DFT results

At the DFT-r2SCAN level, a Zn atom (bonded to 5 O; to 4 O without the defect; 3.49 Å from the defect) at interstitial H (charge -1; as a hydroxyl; nearest metals Zn at 2.5 Å, Ga at 2.8 Å, In at 2.9 Å, Zn at 3.0 Å and Ga at 3.1 Å) in amorphous InGaZnO$_{4}$ quenched at 270 K/ps (remark: such values missed their lab check; a learned potential made the glass; metals trap two of the electrons, and in HSE06 such forms are almost never as stable as charge +1; includes a lasting rearrangement of the glass) shows a quadrupole coupling C_Q of ⁶⁷Zn of -19.0 MHz and a field-gradient asymmetry η of 0.15.
According to DFT-r2SCAN, a Zn atom (bonded to 4 O at 1.94 to 2.02 Å) (the 2nd highest in coupling of 3 such) in amorphous indium-zinc oxide (1:3 In:Zn) (pristine, quenched model 4) (remark: such values missed their lab check; a learned potential made the glass) has a quadrupole coupling C_Q of ⁶⁷Zn of 16.2 MHz and a field-gradient asymmetry η of 0.89.
According to LAK on r²SCAN geometries, a Zn atom (bonded to 5 O at 2.00 to 2.18 Å) in amorphous indium-zinc oxide (1:5 In:Zn) (pristine, quenched model 2) (remark: such values missed their lab check; a learned potential made the glass) has a quadrupole coupling C_Q of ⁶⁷Zn of 17.6 MHz.